First-principles data

Within r²SCAN+SOC, the RhCu5 (100) surface (space group No. 65) (7.3 Å thick layer) (remark: doubtful) is found to have a density of states within about 0.2 eV of the Fermi level of 0.557 states/eV per atom.
Within optB88-vdW, the NbSn (001) surface (space group No. 63) (4.4 Å thick layer) is found to have a density of states within about 0.2 eV of the Fermi level of 0.974 states/eV per atom.
The (11-20) surface of BaInGe (space group P3m1) (4.6 Å film) was studied in DFT-r2SCAN, where its density of states within about 0.2 eV of the Fermi level equals 1.073 states/eV per atom.
AuCu4 (space group No. 139) was studied in DFT-PBEsol, where its density of states within about 0.2 eV of the Fermi level equals 0.286 states/eV per atom, its shear modulus (Hill average) equals 39.32 GPa, its Young's modulus (Hill average) equals 109.4 GPa, its elastic constant C11 equals 214.4 GPa, its elastic constant C12 equals 136.9 GPa and its elastic constant C13 equals 160.2 GPa.